DFT results

| crystal | symmetry | case | method | remark | result |
|---|---|---|---|---|---|
| Ga7AlAs8 | F-43m | C on Ga's site, an ordered alloy, on the 4a site with 4 As neighbours at a mean 2.46 Å | DD-RSH-CAM | this method missed its lab check on levels | emission FWHM at 300 K for hole capture in charge state 0 0.20 eV |
| YAG (Y3Al5O12) | Ia-3d | Li on Al's site, on the 24d site with 4 O neighbours at a mean 1.77 Å | DD-RSH-CAM | - | PL band width W(300 K) for electron capture by the -1 state 0.80 eV |
| monoclinic As2Se3 | - | substitutional Pd on the As site (PdAs), occupying 4e with 3 Se neighbours at an average 2.42 Å | DD-RSH-CAM | - | PL band width W(300 K) for electron capture by the 0 state 0.31 eV |
| hexagonal CdSe | - | substitutional Pb on the Cd site (PbCd) | HSE | - | PL band width W(300 K) for electron capture by the +1 state 0.33 eV |
| rhombohedral LaAlO3 | - | substitutional Rh on the Al site (RhAl) | DD-RSH-CAM | - | PL band width W(300 K) for electron capture by the +1 state 0.69 eV |
| Mg3CdTe4 | P-43m | Fe on Mg's site, an ordered alloy | HSE | this method missed its lab check on levels | PL band width W(300 K) for electron capture by the +1 state 0.29 eV |
| ordered In0.25Al0.75P | P-43m | substitutional C on the In site (CIn), ordered alloy | HSE | a charge may not be stable; this method missed its lab check on levels | emission FWHM at 300 K for hole capture in charge state 0 0.52 eV |
| zinc-blende ZnS | F-43m | C interstitial (C_i) | HSE | a lower state may be missing; this method missed its lab check on levels | PL band width W(300 K) for electron capture by the +1 state 0.47 eV |
| ordered Ga0.5Al0.5Sb | P-4m2 | substitutional Br on the Sb site (BrSb), ordered alloy | HSE | a charge may not be stable | emission FWHM at 300 K for hole capture in charge state +1 0.34 eV |
| Si2CN4 | Aea2 | substitutional vanadium on the C site | DD-RSH-CAM | a charge may not be stable; this method missed its lab check on levels | emission FWHM at 300 K for hole capture in charge state -1 1.06 eV |
| ordered Sc0.125Al0.875N | Cm | substitutional Ir on the Sc site (IrSc), ordered alloy | DD-RSH-CAM | - | emission FWHM at 300 K for hole capture in charge state 0 0.59 eV |